Simulation summary

HSE06 on r²SCAN geometries run on amorphous In-Ga-Zn oxide (In:Ga:Zn = 1:4:1), O atom (bonded to 1 In and 2 Ga; 3.29 Å from the defect) at an O vacancy holding one H (charge -1; as H on metal; the missing O was bonded to 1 In and 2 Ga; nearest metals Ga at 1.7 Å, In at 1.8 Å, Ga at 2.3 Å, Ga at 3.2 Å and Ga at 3.3 Å) (remark: such values missed their lab check; a learned potential made the glass; metals trap two of the electrons, and in HSE06 such forms are almost never as stable as charge +1) finished: quadrupole coupling C_Q of ¹⁷O = 5.22 MHz
HSE06-D3(BJ)//r²SCAN+rVV10 run on OH-terminated amorphous HfO2 (6.7 OH nm⁻²), inhibitor layer of 1,2,4-triazole (bound by triazole + OH* → C2H2N3* + H2O), 1.19 nm² cell (remark: r2SCAN+rVV10 missed its lab check on layers' densities and losses; one patch of a glass that a learned potential made) finished: reaction energy per added molecule (from 0 to 0.8 per nm²) = -0.56 eV, reaction energy per added molecule (from 0.8 to 1.7 per nm²) = -0.65 eV, reaction energy per added molecule (from 1.7 to 2.5 per nm²) = -0.20 eV, reaction energy per added molecule (from 2.5 to 3.3 per nm²) = -0.51 eV, reaction energy per added molecule (from 3.3 to 4.2 per nm²) = -0.19 eV, reaction energy per added molecule (from 4.2 to 5 per nm²) = 0.74 eV
transition-state theory on optB88-vdW//r²SCAN+rVV10 run on methylated a-SiO2 representing SiOCH, with surface densities of 2.8 nm⁻² for Si-CH3 and 1.4 nm⁻² for OH, reaction Ru(tmm)(CO)3 → Ru(tmm)(CO)2* + CO (Ru(tmm)(CO)3 = tricarbonyl(trimethylenemethane)ruthenium) at a full inhibitor layer of butanoic acid (bound by nPrCOOH + OH* → C4H7O2* + H2O; 0.7 per nm²), 1.45 nm² cell, gas at 10 Pa (remark: not checked against measurements; an unconfirmed saddle; one patch of a glass that a learned potential made; the slab may have a lower form; with estimated vibrations) finished: log10 of the net rate per site in s⁻¹, ignoring competing reactions (150 °C) = -12.5, log10 of the net rate per site in s⁻¹, ignoring competing reactions (250 °C) = -10.2, log10 of the net rate per site in s⁻¹, ignoring competing reactions (350 °C) = -8.6
r²SCAN+rVV10 run on atomic Cl adsorbed on Ru(0001), with a quarter layer of O in hcp hollows (2×2), coverage 0.99 per nm² finished: shortest bond from adsorbate Cl to surface Ru = 2.48 Å